With HSEsol+SOC, we obtain for rhombohedral ordered Mg<sub>0.4</sub>Cd<sub>0.4</sub>Hg<sub>0.2</sub>Te in R3m (-2.4% biaxial strain in the (0001) plane) a calculated band gap of 1.1 eV. Calculations on orthorhombic Ag7 Cu1 in Fmmm with WC yield a calculated band gap of 0.0 eV.